Calculated properties

Task: estimate the PBEsol ΔSCF on r2SCAN+rVV10 geometries result for a surface Ru atom (bonded to 9 Ru, and to S of the adsorbate; 0.2 Å above the adsorbate-free surface's top heavy atom) beside reacted SF6 (split into F3S (on Ru) and 3 × F (on Ru)) on clean Ru(0001) (θ = 0.99 nm⁻²) (remark: its lab check passed, but had no case like this; other products may be lower).
Answer: ruthenium 3d5/2 electron binding energy below the Fermi level after calibration against a single experimental peak 279.98 eV and Ru 3d5/2 chemical shift referenced to the substrate's own Ru 3d5/2 line -0.01 eV